Computed values

When SiF2 adsorbed on TiN(111), with a full layer of NH in the places of the next N (coverage 1.08 per nm², intact) is calculated with r2SCAN+rVV10 (remark: an idealized termination), the shortest bond from adsorbate Si to surface N is 1.71 Å, the shortest hydrogen bond (N-H···F, from the surface's H to the acceptor) is 2.04 Å and the largest change in Si-F bond length on adsorption is 0.004 Å.